DFT results

the reaction CH2CH2OH* → CH2CHOH* + H* on Ni(111) by harmonic transition-state theory on optB88-vdW//rev-vdW-DF2 (remark: the same calculation in rev-vdW-DF2 missed its lab check on barriers) -> log10 of the forward rate constant in s⁻¹ at 200 °C 8.4, log10 of the forward rate constant in s⁻¹ at 300 °C 9.2, log10 of the forward rate constant in s⁻¹ at 400 °C 9.8, 300 °C reverse rate constant per site at unit coverages, log10(k/s⁻¹) 6.1